First-principles data

Formula; Space group; Case; Theory; Remark; Result
ordered KBa1.5Sr1.5; R3m; -; DFT (LDA); -; average DOS within approximately ±0.4 eV of the Fermi level 1.414 states/eV per atom
Ga3Al4P7; R3m; neutral Ga-on-Al antisite (site 2 of 4), 42-atom cell, from the pure elements; DFT (r2SCAN); doubtful: it includes the strain energy of another functional's geometry; E_f 0.4 eV
L10 PdPt; P4/mmm; neutral Pt monovacancy, 32-atom cell, Pd-rich; MACE-MPA-0 (machine-learned potential); -; E_f 1.3 eV
chalcopyrite Ga0.5Al0.5N; -; -; DFT (PBEsol); -; "calculated maximum bandgap in the neighbourhood of the Fermi energy 2.727 eV; calculated gap between the highest occupied and lowest unoccupied levels 2.727 eV"
PdNiSi2; Pmn21; -; DFT (PBEsol); -; bulk modulus K 176 GPa
InGa2N3; Cmc21; Al substituting for In, 1 in 4; LAK; doubtful: it includes the strain energy of another functional's geometry; ΔE_sub -2.6 eV
GaBP2; P3m1; -; HSE06@PBE; -; calculated smallest valence-to-conduction band gap at the same k-point 1.851 eV
tetragonal silver indium sulfide; -; (110) surface plane, 6.2 Å film; HSE06@PBE; -; EA 4.1 eV